orthorhombic MgNi2O5 (Cmcm) was studied in DFT (r2SCAN), where its formation energy per atom equals -1.2 eV per atom. Within optB86b-vdW, orthorhombic AsInSe (Pnma) is found to have a formation energy per atom of -0.3 eV per atom. Within DFT (r2SCAN), sigma-phase Nb2Pt is found to have a formation energy per atom of -0.5 eV per atom. monoclinic LaO4Y (Cm) was studied in DFT (r2SCAN), where its formation energy per atom equals -3.2 eV per atom. Within hybrid DFT (HSE06), triclinic Ni36O40PbZn3 (P-1) is found to have a formation energy per atom of -1.4 eV per atom. monoclinic GaSiY2 (P21/m) was studied in DFT (r2SCAN), where its formation energy per atom equals -0.9 eV per atom. monoclinic AsTe3Y (P21/m) was studied in r²SCAN+rVV10, where its formation energy per atom equals -0.8 eV per atom. rhombohedral AlSSbZn (R3m) was studied in DFT (r2SCAN), where its formation energy per atom equals -0.5 eV per atom. Within DFT-PBEsol, monoclinic N3Sc2Ti2 (C2/m) is found to have a formation energy per atom of -1.7 eV per atom. Within HSE06+D3, rhombohedral Er2I2Pb (R-3m) is found to have a formation energy per atom of -1.2 eV per atom. NdPt3 (Pm-3m) was studied in DFT (LDA), where its formation energy per atom equals -0.8 eV per atom. Cu2ZnIn2S5 (C2221) was studied in hybrid DFT (HSE06), where its formation energy per atom equals -0.7 eV per atom. Within r²SCAN+U, Mn7Si3O14 (P21) is found to have a formation energy per atom of -2.4 eV per atom. Within r²SCAN+U, triclinic CuLa5Ni4O20Sr5 (P1) is found to have a formation energy per atom of -2.6 eV per atom. rhombohedral As2BaO8Sr2 (R-3m) was studied in hybrid DFT (HSE06), where its formation energy per atom equals -2.4 eV per atom. Within DFT (r2SCAN), orthorhombic NiO4W (Cmmm) is found to have a formation energy per atom of -1.9 eV per atom. Measurements on NiO4W (P2/c) find a formation enthalpy of -270.9 kcal/mol, or -1.958 eV/atom (298 K). Within DFT (r2SCAN), rhombohedral CrGe15O56Sc16 (R-3m) is found to have a formation energy per atom of -2.8 eV per atom. Within r²SCAN+rVV10, cubic As3BiIn4 (P-43m) is found to have a formation energy per atom of -0.2 eV per atom. Within DFT (r2SCAN), half-Heusler MgPdSb is found to have a formation energy per atom of -0.7 eV per atom. orthorhombic Sb2Sc3Se (Immm) was studied in DFT (r2SCAN), where its formation energy per atom equals -1.4 eV per atom. tetragonal ordered Cd0.5Zn0.5Se (P-4m2) was studied in hybrid DFT (HSE06), where its formation energy per atom equals -0.8 eV per atom. orthorhombic Nb13Sn3 (Pmmm) (NM calculation) was studied in DFT (r2SCAN), where its formation energy per atom equals -0.2 eV per atom. triclinic Ag2O7W2 (P-1) was studied in hybrid DFT (HSE06), where its formation energy per atom equals -1.6 eV per atom. Within r²SCAN+rVV10, monoclinic Bi2Cs2Pb (C2/m) is found to have a formation energy per atom of -0.4 eV per atom.